Computed values

α-quartz SiO2(0001) slab at a geminal hydroxyl coverage of 9.7 OH/nm², etch step (*O)SiF3 + PF3(g) → *OPF2 + SiF4(g) (PF3 breaking the last Si-O back bond; once the site has reacted with 1 HF), supercell cross-section 1.44 nm² | RPBE//r²SCAN+rVV10 (remark: not checked against measurements; a better way to the gas may need less) | desorption energy of the gas-phase product: -0.13 eV